DFT results

Within DFT-PBEsol, a neutral missing iron atom in Fe$_2$O$_9$Pb$_3$Ta (P$\bar{3}$m1) (30-atom cell) is found to have a density of states within about 0.4 eV of the Fermi level of 0.263 states/eV per atom, a spin polarisation near the Fermi level of -27.16 %, a net spin moment of the cell of 8.003 μB and a largest spin moment on one atom of 2.031 μB.

Within DFT-r2SCAN, CaCu$_9$Sc$_2$ (C2/m) is found to have a lattice constant a of 8.701 Å, a lattice constant b of 5.024 Å and a lattice constant c of 8.566 Å.

Zr substituting for Lu in LuCuO2 (R-3m) (1 in 7) was studied in RS-DDH, where its calculated widest gap near the Fermi level equals 2.816 eV, its calculated gap between filled and empty levels equals 1.118 eV, its net spin moment of the cell equals 1 μB and its largest spin moment on one atom equals 0.359 μB.

Within DFT-HSE06, Bi substituting for Sc (next to 3 Se) in Sc7Co2Se2 (Imm2) (1 in 21) (remark: doubtful: it includes the strain energy of another functional's geometry) is found to have a substitution energy of 0.5 eV.

Selenium incorporated on the tellurium sublattice in SrTeO$_3$ (strontium tellurite) (P2$_1$/c) (1 in 8) was studied in DFT-r2SCAN, where its calculated widest gap near the Fermi level equals 4.185 eV and its calculated gap between filled and empty levels equals 4.185 eV.

Arsenic incorporated on the antimony sublattice in Au$_4$Ga$_3$La$_2$Sb (P$\bar{4}$m2) (1 in 4) was studied in DFT-PBEsol, where its substitution energy equals 0.0 eV.

Mg2AgInS4 (Cm) was studied in PET-OMat-S (machine-learned potential), where its volume equals 24 Å³/atom.

Within DFT-r2SCAN, selenium incorporated on the oxygen sublattice in scheelite-type yttrium orthovanadate (I4$_1$/a) (1 in 16) is found to have a calculated widest gap near the Fermi level of 1.515 eV and a calculated gap between filled and empty levels of 1.515 eV. Measurements on undoped YVO4 (I41/amd) find a band gap of 3.7 eV (host lattice of activated phosphor).

Within DFT-r2SCAN, a neutral nickel-on-ruthenium antisite defect (next to 9 Al, 1 Ni and 4 Ru) in AgAl$_6$NiRu$_2$ (Amm2) (30-atom cell, from the pure elements) is found to have a formation energy of 1.3 eV.

Within DFT (LDA), P$_4$PtSi$_4$ (P1) is found to have a formation energy of -0.3 eV/atom.

CdKO$_2$Rb(110) surface (I4mm) (8.5 Å film) was studied in DFT-HSE06, where its electron affinity equals 1.8 eV.

Within N12, Au substituting for Pt in Ba2PtZn2 (C2/m) (1 in 6) (remark: doubtful: it includes the strain energy of another functional's geometry) is found to have a substitution energy of 0.4 eV.

Within DFT (LDA), Cl$_6$HgMnRb$_2$(100) surface (Fm$\bar{3}$m) (14.4 Å film) (remark: not the ground state) is found to have a magnetic moment of 0.5 μB/atom.

Within EV93, BaTeI (Immm) is found to have a hole mass (harmonic mean over directions) of 1.506 m_e.

Zinc incorporated on the tungsten sublattice in Al$_5$W (P6$_3$22) (1 in 8) was studied in r²SCAN+SOC, where its density of states within about 0.4 eV of the Fermi level equals 0.249 states/eV per atom.

Within DFT-HSE06, a neutral missing tellurium atom (site 1 of 6) in Cd$_5$Se$_2$Te$_6$Zn$_3$ (R3m) (48-atom cell, from the pure elements) (remark: doubtful: it includes the strain energy of another functional's geometry) is found to have a formation energy of 2.5 eV.

Within GFN1-xTB (tight binding), a neutral germanium-on-tin antisite defect in Ge$_7$Sn (C2/m) (32-atom cell) is found to have a density of states within about 0.4 eV of the Fermi level of 0.067 states/eV per atom.

Zirconium incorporated on the tungsten sublattice in Rh$_3$W (P6$_3$/mmc) (1 in 6) was studied in r²SCAN+SOC (remark: doubtful: it includes the strain energy of another functional's geometry), where its substitution energy equals -2.0 eV.

Within HSE03, GaNiV(10$\bar{1}$0) surface (P6$_3$/mmc) (10.7 Å film) is found to have a density of states within about 0.2 eV of the Fermi level of 0.716 states/eV per atom.

Lu3Sb3TeO12 (P1) was studied in HSE06+D3, where its energy of mixing from Sb6TeO12 and Lu6TeO12 in the R-3 structure equals 44.66 meV/atom.

The (010) surface of NiAuZn3 (P21/m) (5.5 Å film) was studied in DFT-PBEsol, where its surface energy equals 1.5 J/m2.

Ag$_2$S$_3$Si (P2$_1$/c) was studied in M06-SX, where its calculated widest gap near the Fermi level equals 2.757 eV and its calculated gap between filled and empty levels equals 2.757 eV.

AlCo$_4$W(10$\bar{1}$0) surface (P$\bar{3}$m1) (8.0 Å film) was studied in HISS (remark: doubtful: it includes the strain energy of another functional's geometry), where its surface energy equals 1.9 J/m2.

Aluminum incorporated on the zinc sublattice in CdHgS$_4$Zn$_2$ (P$\bar{4}$2m) (1 in 8) was studied in DFT (LDA), where its calculated widest gap near the Fermi level equals 1.056 eV and its calculated gap between filled and empty levels equals 0.000 eV.

Within DFT-r2SCAN, YLu2AlLa12O4 (Pmm2) is found to have a formation energy of -1.3 eV/atom.

Cd substituting for In (next to 4 As) in In3Ga2As2Sb3 (F222) (1 in 9) was studied in DFT-HSE06 (remark: doubtful: it includes the strain energy of another functional's geometry), where its substitution energy equals 0.8 eV.

Ag$_2$Al$_2$Y(110) surface (P4/nmm) (8.5 Å film) was studied in N12 (remark: doubtful: it includes the strain energy of another functional's geometry), where its surface energy equals 1.4 J/m2.

Within r²SCAN+SOC, Ge$_3$Pt$_2$W(110) surface (Pmc2$_1$) (10.1 Å film) is found to have a density of states within about 0.2 eV of the Fermi level of 0.370 states/eV per atom.

Within TM, a sheet of CoSeS (P3m1) (3 layers) (remark: doubtful) is found to have a work function of 5.4 eV.

NaLiRu2O6 (C2) was studied in vdW-DF2 (remark: doubtful: it includes the strain energy of another functional's geometry), where its formation energy equals -1.5 eV/atom.

Within r²SCAN+D3(BJ), zinc incorporated on the indium sublattice (site 2 of 6) in In$_6$SSe$_5$ (P3m1) (1 in 18) is found to have a substitution energy of 0.9 eV.

Within WC, GeO$_4$Rh(010) surface (Cmmm) (12.6 Å film) is found to have a work function of 6.7 eV.